Computed values

Ge4SeS3 [P-1], self-trapped hole by r2SCAN+rVV10 (remark: no self-trapped carrier was found) => trapping energy 0.00 eV
tetragonal SiS2 [I-42d], self-trapped hole by r2SCAN => trapping energy 0.04 eV, level above valence band 0.57 eV, distortion energy 0.53 eV
stannite InZn$_{2}$CuS$_{4}$ [No. 121], hole self-trapping by r2SCAN (remark: no self-trapped carrier was found) => trapping energy 0.00 eV
CdAg$_{2}$SiTeSe$_{3}$ [No. 8], hole self-trapping by r2SCAN+rVV10 (remark: no self-trapped carrier was found) => trapping energy 0.00 eV
CdHg$_{2}$MgTe$_{4}$ [No. 121], excess electron self-trapped as a small polaron by r2SCAN+rVV10 (remark: no self-trapped carrier was found) => trapping energy 0.00 eV
VMgCuO$_{4}$ [No. 63], excess electron self-trapped as a small polaron by r2SCAN => trapping energy 0.24 eV, level below conduction band 0.68 eV, distortion energy 0.44 eV, hopping barrier 0.04 eV
Cu$_{2}$SrGeSe$_{4}$ [No. 40], excess electron self-trapped as a small polaron by r2SCAN (remark: no self-trapped carrier was found) => trapping energy 0.00 eV
PtN2S2 [C2/m], self-trapped electron by r2SCAN+rVV10 (remark: no self-trapped carrier was found) => trapping energy 0.00 eV
CaZnOS [P63mc], self-trapped electron by r2SCAN (remark: no self-trapped carrier was found) => trapping energy 0.00 eV
PrNaTe$_{2}$ [No. 227], hole self-trapping by r2SCAN+rVV10 (remark: no self-trapped carrier was found) => trapping energy 0.00 eV
BiAgCa [No. 186], hole self-trapping by r2SCAN+rVV10 (remark: no self-trapped carrier was found) => trapping energy 0.00 eV
Mg2Ge3O8 [C2/m], self-trapped electron by r2SCAN (remark: no self-trapped carrier was found) => trapping energy 0.00 eV
Al4GeO8 [C2/m], self-trapped hole by r2SCAN => trapping energy 0.87 eV, level above valence band 2.22 eV, distortion energy 1.35 eV, hopping barrier 0.34 eV
SrBa$_{2}$SeO$_{6}$ [No. 225], hole self-trapping by r2SCAN => trapping energy 0.49 eV, level above valence band 1.74 eV, distortion energy 1.25 eV
Sb$_{2}$Te$_{2}$S [No. 166], hole self-trapping by r2SCAN+rVV10 (remark: no self-trapped carrier was found) => trapping energy 0.00 eV
ScTaO4 [Pnc2], self-trapped electron by r2SCAN => trapping energy 0.30 eV, level below conduction band 1.07 eV, distortion energy 0.77 eV, hopping barrier 0.08 eV
scheelite-type LaAsO$_{4}$, hole self-trapping by r2SCAN => trapping energy 0.72 eV, level above valence band 2.02 eV, distortion energy 1.30 eV
CdRbCl$_{3}$ [No. 62], hole self-trapping by r2SCAN+rVV10 => trapping energy 0.77 eV, level above valence band 2.44 eV, distortion energy 1.67 eV, hopping barrier 0.20 eV
Ba$_{3}$As$_{2}$P$_{4}$O$_{16}$ [No. 15], excess electron self-trapped as a small polaron by r2SCAN => trapping energy 2.13 eV, level below conduction band 4.32 eV, distortion energy 2.19 eV
tetragonal BeAg2GeS4 [I-4, no. 82], electron self-trapping by r2SCAN (remark: no self-trapped carrier was found) => trapping energy 0.00 eV
ZnV2O6 [Pbcn], self-trapped hole by r2SCAN => trapping energy 0.33 eV, level above valence band 1.13 eV, distortion energy 0.80 eV, hopping barrier 0.18 eV
ZnCaF$_{4}$ [No. 88], hole self-trapping by r2SCAN => trapping energy 1.55 eV, level above valence band 4.54 eV, distortion energy 2.99 eV
AuSeO$_{3}$ [No. 2], excess electron self-trapped as a small polaron by r2SCAN+rVV10 => trapping energy 0.46 eV, level below conduction band 1.05 eV, distortion energy 0.59 eV, hopping barrier 0.24 eV
stibioclaudetite (SbAsO$_{3}$) [No. 14], hole self-trapping by r2SCAN+rVV10 => trapping energy 0.41 eV, level above valence band 1.38 eV, distortion energy 0.97 eV, hopping barrier 0.20 eV